r²SCAN+D3(BJ)-ATM+SOC gives ThSi2-type Si2Y [No. 141] (+1.5% uniaxial strain along [100]) a density of states N(E) averaged over approximately EF ± 0.2 eV of 0.418 states/eV per atom, a total energy per atom referenced to zero strain of 1.105 meV per atom and a uniaxial tensile stress (negative in compression) of 1.061 GPa. DFT (r2SCAN) predicts that Ti2VIr2CuGa2 [P-4m2] has a mass density of 10.78 g/cc, a mean distance to the closest neighbouring atom of 2.628 Å, a unit cell dimension a of 4.295 Å, a c-axis lattice parameter of 6.131 Å and a V-site bond length averaged over the 8 nearest neighbours of 2.651 Å. hybrid DFT (HSE06) predicts that TiV5 intermetallic [No. 164] has an enthalpy of formation of 0.06 eV atom⁻¹. MS-B86bl predicts that ordered Zn0.25Hg0.75Se0.25Te0.75 [No. 160] has a volume per atom of 32.2 Å3/atom.